When MnPd$_{2}$Li (space group Fm$\bar{3}$m, No. 225) (in the MnPd$_{2}$Sb lattice) is calculated with MS2, the density of states within about 0.2 eV of the Fermi energy is 0.249 states/eV per atom, the spin polarization near E$_{F}$ is -4.40 % and the maximum site-projected spin moment is 4.199 μB. We ran GGA-PBEsol on YAlN$_{2}$ (space group P3m1, No. 156) and found that its frequency of the lowest Γ-point optical mode (negative values denote imaginary frequencies) is 59.07 cm-1. We ran HSE on Sc$_{2}$Ge$_{2}$Te$_{5}$ (space group P$\bar{3}$m1, No. 164) ((0001) in-plane biaxial strain of +0.75%) and found that its calculated E$_{g}$ is 1.05 eV. When HfTiO4 (space group I-4m2) (+2% uniaxial strain along [001]) is calculated with MACE-MPA-0 (machine-learned potential), the mean atomic volume is 13.1 A^3/atom. When Al$_{3}$PAs$_{2}$ (space group Cmc2$_{1}$, No. 36) (+3% strain along the [010] axis, no transverse cell relaxation) is calculated with GGA-PBEsol, the static relative permittivity is 11.6. We ran PBE+U on CoVO2F2 (space group Ama2) and found that its mean atomic volume is 11.4 A^3/atom. We ran DFT-LDA on LaYAl$_{2}$O$_{6}$ (space group R32, No. 155) (remark: doubtful: it includes the strain energy of another functional's geometry) and found that its formation energy is -3.64 eV atom⁻¹. When Cd$_{2}$Mg$_{6}$S$_{5}$Se$_{3}$ (space group P3m1, No. 156) is calculated with HSE06@PBE, the calculated E$_{g}$ is 2.28 eV. We ran GGA-PBE on ZrTi$_{2}$O$_{6}$ (space group C222, No. 21) and found that its calculated E$_{g}$ is 3.76 eV. When niobium(IV) sulfide (space group P$\bar{3}$m1, No. 164) is calculated with LDA+SOC, the density of states within about 0.2 eV of the Fermi energy is 0.543 states/eV per atom and the average band velocity magnitude at E$_{F}$ is 4.879 10⁵ m/s. We ran r²SCAN on Al$_{2}$AsBi (space group P$\bar{4}$m2, No. 115) and found that its mean atomic volume is 27.2 A^3/atom. When CdZnSSe (space group Pmm2, No. 25) is calculated with GGA-PBEsol, the unit-cell parameter a is 3.997 Å, the lattice parameter b is 4.047 Å, the unit-cell parameter c is 5.776 Å, the density ρ is 5.133 g/cm³ and the average nearest-neighbor distance is 2.417 Å. We ran GGA-PBEsol on Tl5GaBi6 (space group I4/mmm) and found that its density ρ is 11.19 g/cm³, its average nearest-neighbor distance is 3.312 Å, its unit-cell parameter a is 5.855 Å, its unit-cell parameter c is 20.31 Å and its Ga-site bond length averaged over the 10 nearest neighbours is 3.339 Å. When zinc-blende InSb (space group F-43m) (+2% biaxial strain in the (111) plane, other dimensions held) is calculated with PET-OMat-S (machine-learned potential), the frequency of the lowest Γ-point optical mode (negative values denote imaginary frequencies) is 152.3 cm-1. We ran PBE+D3(BJ) on Ti2Cl3I3 (space group Amm2) (+1% uniaxial strain along [100], other dimensions held) (remark: doubtful) and found that its density of states within about 0.2 eV of the Fermi energy is 0.560 states/eV per atom and its spin polarization near E$_{F}$ is 46.19 %. When BaSrTi2O6 (space group Fm-3m) (-4.5% biaxial strain in the (001) plane, other dimensions held) is calculated with rigid-ion Morse (force field), the energy relative to the unstrained structure is 68.14 meV per atom and the avg. in-plane stress (+ = tension) is -22.09 GPa.